Calculated properties

compound	symmetry	case	theory	work function [eV]
rhombohedral Nb2V3Mo2(10-11) surface	R-3m	3.7 Å thick layer	DFT (PBEsol)	3.87
trigonal Sr6Rh2Ag(10-11) surface	P-31m	9.5 Å thick layer	r2SCAN+SOC	2.43